DFT results

orthorhombic VW (Cmmm) | MS-PBEl | volume 14.6 Å³/atom
LaGe5 (Immm) | r2SCAN+SOC | volume 21.2 Å³/atom
tetragonal ZrGeSb (P4/nmm) | mBEEF | volume 20.7 Å³/atom
cubic Ca3PbF8 (Pm-3m) | PBEsol | volume 14.3 Å³/atom